Calculated properties

Au$_{3}$SnBiSb in Cmcm / LDA (remark: doubtful: the cell and its end members may not have kept one structure) / mixing energy relative to Au$_{3}$SnSb$_{2}$ and Au$_{3}$SnBi$_{2}$ in the I4/mmm structure: -10.59 meV per atom